Compound	Symmetry	Case	Method	Result
HgBeSe2 (mercury beryllium selenide)	I-42d	-	TASK	calculated TASK lowest direct band gap minus fundamental band gap 0.00 eV
MnRhZn6 intermetallic	Fm-3m	(331) slab	r2SCAN meta-GGA	surface energy 1.31 J m-2